Computed values

* zinc-blende BN, P interstitial migration, path: the lowest for long-range travel, charge +1: HSE06 (remark: a rival form or path lies close; not checked against measurements) lowest principal value of the saddle's elastic dipole less the ground state's orientation average (positive if it expands the crystal) -16.5 eV, middle principal value of the saddle's elastic dipole less the ground state's orientation average (positive if it expands the crystal) 7.7 eV, highest principal value of the saddle's elastic dipole less the ground state's orientation average (positive if it expands the crystal) 20.2 eV